Calculated properties

Compound & Space group & System & Theory & Peak figure of merit with electrons at 600 K for the lattice scaled from 300 K \\
\hline
AlGaZnO4 & Imma, no. 74 & - & derived from AMSET without the carriers' screening of phonons (r2SCAN's bands fitted to HSE06's, with spin-orbit coupling), and from the phonons' Boltzmann equation (r2SCAN) & 0.0095 \\
ZnCu2GeTeS3 & P1, no. 1 & temperature: 300 & derived from AMSET without the carriers' screening of phonons (r2SCAN's bands fitted to HSE06's, with spin-orbit coupling), and from the phonons' Boltzmann equation (r2SCAN) & 0.232 \\
GaLa2N3 & C2/c, no. 15 & - & derived from AMSET without the carriers' screening of phonons (r2SCAN's bands fitted to HSE06's, with spin-orbit coupling), and from the phonons' Boltzmann equation (r2SCAN+rVV10) & 0.18 \\
K2AuP & Cmcm & - & derived from AMSET without the carriers' screening of phonons (r2SCAN's bands fitted to HSE06's, with spin-orbit coupling), and from the phonons' Boltzmann equation (r2SCAN) & 0.313 \\
Sc3LaSe6 & P2_1/m, no. 11 & - & derived from AMSET without the carriers' screening of phonons (r2SCAN's bands fitted to HSE06's, with spin-orbit coupling), and from the phonons' Boltzmann equation (r2SCAN) & 0.179 \\
Zn2PN3 & Cmc2_1, no. 36 & - & derived from AMSET without the carriers' screening of phonons (r2SCAN's bands fitted to HSE06's, with spin-orbit coupling), and from the phonons' Boltzmann equation (r2SCAN) & 0.0127 \\
InGeSe3 & P-31m, no. 162 & - & derived from AMSET without the carriers' screening of phonons (r2SCAN's bands fitted to HSE06's, with spin-orbit coupling), and from the phonons' Boltzmann equation (r2SCAN+rVV10) & 0.146 \\
In2CaP2 & P6_3/mmc, no. 194 & - & derived from AMSET without the carriers' screening of phonons (r2SCAN's bands fitted to HSE06's, with spin-orbit coupling), and from the phonons' Boltzmann equation (r2SCAN+rVV10) & 0.423 \\
scheelite SrWO4 & I41/a & - & derived from AMSET without the carriers' screening of phonons (r2SCAN's bands fitted to HSE06's, with spin-orbit coupling), and from the phonons' Boltzmann equation (r2SCAN+U) & 0.0592 \\
MgZn2S3 & Cmc21 & - & derived from AMSET without the carriers' screening of phonons (r2SCAN's bands fitted to HSE06's, with spin-orbit coupling), and from the phonons' Boltzmann equation (r2SCAN+rVV10) & 0.027 \\
trigonal Y2O2S & - & - & derived from AMSET without the carriers' screening of phonons (r2SCAN's bands fitted to HSE06's, with spin-orbit coupling), and from the phonons' Boltzmann equation (r2SCAN+rVV10) & 0.0323 \\
GaLiSe2 & Pna2_1, no. 33 & - & derived from AMSET without the carriers' screening of phonons (r2SCAN's bands fitted to HSE06's, with spin-orbit coupling), and from the phonons' Boltzmann equation (r2SCAN) & 0.0475 \\